Calculated properties

At the MS-B86bl level, YV2Ru3 [P4/mmm, tetragonal] (remark: doubtful: it includes the strain energy of another functional's geometry) shows an energy of formation of -0.29 eV per atom.